{"compound": "AlGaInBSb4", "space_group": "Cm, #8", "method": "PET-MAD-S 1.6 (machine-learned potential)", "cell volume per atom [Å3/atom]": 28}
{"compound": "ullmannite NiSbS", "method": "GGA-PBEsol", "lattice parameter a [Å]": 5.857, "calculated density [g/cm3]": 7.025, "⟨dNN⟩ [Å]": 2.398, "minimum atomic pair distance r_min [Å]": 2.329, "observed": "a = 5.91 Å (ullmannite, X-ray diffraction), density 6.7 g/cm³ (ullmannite)"}
{"compound": "LiGdSe2", "space_group": "R-3m", "system": "(11-20) surface, 8.1 Å film", "method": "GGA-PBEsol", "⟨dNN⟩ [Å]": 2.620, "film thickness t from the outermost nuclear positions [Å]": 6.255, "minimum atomic pair distance r_min [Å]": 2.538}
{"compound": "Si2GeSn", "space_group": "R3m", "method": "PET-OMAD-S (machine-learned potential)", "cell volume per atom [Å3/atom]": 24}
{"compound": "AlGaIn2Sb4", "space_group": "R3m, #160", "system": "(11-20) surface plane, 9.1 Å thick film", "method": "GGA-PBE", "surface energy [J/m²]": 0.4}
{"compound": "rock-salt HfN", "space_group": "Fm-3m", "system": "(001) surface, 13.5 Å film", "method": "GGA-PBE", "density of states within about 0.2 eV of the Fermi energy [states/eV per atom]": 0.269}
{"compound": "3R-MoSSe", "space_group": "R3m, #160", "method": "DFT-LDA", "ΔEf [eV per atom]": -0.9}
{"compound": "Hg2AsI", "space_group": "R3m", "system": "(11-20) surface, 6.8 Å film", "method": "PET-MAD-S 1.6 (machine-learned potential)", "surface energy [J/m²]": 0.1}
{"compound": "NaCl-type YSb", "system": "(1 1 0) surface plane, 10.8 Å thick film", "method": "GGA-PBEsol", "vacuum work function [eV]": 4.1}
{"compound": "Nb3CN2", "space_group": "Immm, #71", "method": "LDA (VWN)", "density of states within about 0.2 eV of the Fermi energy [states/eV per atom]": 0.423}
{"compound": "PbSb2O6", "space_group": "P-31m", "method": "GGA-PBEsol", "bulk modulus K [GPa]": 102}
{"compound": "TlK3Cl4", "space_group": "Pm-3m, #221", "method": "GGA-PBEsol", "bulk modulus K [GPa]": 23}